According to MN12-SX, Ba2Pd4Zn3Ga (P-4m2) has a DOS within ~0.2 eV of EF of 0.376 states/eV per atom.